Simulation summary

With r2SCAN+rVV10, we obtain for a surface O atom (bonded to Ge, and to Hf of the adsorbate; 0.1 Å above the adsorbate-free surface's top heavy atom) beside reacted Hf(NMe2)4 (turned into C8H26HfN4O (with H2O from the slab, on Ge and O)) on (OH + H)/Ge(100)-(2×1) (one pair per dimer, all OH on one side of the row) (coverage 0.78 per nm²) (remark: other products may be lower) a bonded O–Ge distance of 1.74 Å and an interatomic distance of the O-Hf bond (substrate to adsorbate) of 2.09 Å.